First-principles data

MnF2 (manganous fluoride) (No. 12) was studied in r²SCAN+U, where its formation energy equals -2.93 eV per atom. Experiment gives MnF2 (P42/mnm) a formation enthalpy of -189 kcal/mol (single crystal, 298 K).

Cu2InGaO4 (No. 164) was studied in r²SCAN+rVV10, where its formation energy equals -1.40 eV per atom.

KLa2Sc2Ru2As2O5 (No. 139) was studied in r2SCAN meta-GGA, where its formation energy equals -2.62 eV per atom.

Within r2SCAN meta-GGA, CaCdF4 (No. 141) is found to have a formation energy of -3.37 eV per atom.

Within HSE06 hybrid DFT, ZnSiAs2 (zinc silicon diarsenide) (No. 115) is found to have a formation energy of -0.22 eV per atom. In experiments on ZnSiAs2 (I-42d), the formation enthalpy is -92.9 kJ/mol.

BiSbAs2 (Pmc21) was studied in r²SCAN+rVV10, where its formation energy equals 0.00 eV per atom.

Within r2SCAN meta-GGA, Ba3LaO4 (No. 12) is found to have a formation energy of -2.86 eV per atom.

CdSiTe3 (No. 162) was studied in r²SCAN+D4, where its formation energy equals -0.17 eV per atom.

WAs2Te2 (No. 156) was studied in r²SCAN+rVV10, where its formation energy equals -0.04 eV per atom.

Sc7B8O3 (No. 166) was studied in r2SCAN meta-GGA, where its formation energy equals -1.70 eV per atom.

CsGd2CuS4 (Cmcm) was studied in r²SCAN+rVV10, where its formation energy equals -1.90 eV per atom.

Zn2SnS4 (No. 121) was studied in r2SCAN meta-GGA, where its formation energy equals -0.73 eV per atom.

Within r2SCAN meta-GGA, Nd2InN3 (No. 62) is found to have a formation energy of -1.03 eV per atom.

Cd2InAsS2 (No. 36) was studied in HSE06 hybrid DFT, where its formation energy equals -0.60 eV per atom.

Within r2SCAN meta-GGA, TiCrSi4 (No. 22) is found to have a formation energy of -0.31 eV per atom.

Ag5Mn4Ga5CrTe15 (Cm) was studied in HSE06 hybrid DFT, where its formation energy equals -0.47 eV per atom.

Within r2SCAN meta-GGA, Ni3InGa2 (No. 191) is found to have a formation energy of -0.34 eV per atom.

Within r2SCAN meta-GGA, TiW18O38 (C2/m) is found to have a formation energy of -2.11 eV per atom.

Within r2SCAN meta-GGA, Zn5Ga20O2N22 (No. 44) is found to have a formation energy of -0.61 eV per atom.

Within r2SCAN meta-GGA, TlBaTiNbO6 (No. 160) is found to have a formation energy of -2.83 eV per atom.

B3O2F5 (P21/c) was studied in r2SCAN meta-GGA, where its formation energy equals -2.85 eV per atom.

Within r²SCAN+U, Cu2TaNbO6 (No. 12) is found to have a formation energy of -2.31 eV per atom.

Within r²SCAN+rVV10, CsPaI6 (R-3m) is found to have a formation energy of -1.27 eV per atom.

Nd7Cu8O16 (No. 139) was studied in r2SCAN meta-GGA, where its formation energy equals -2.17 eV per atom.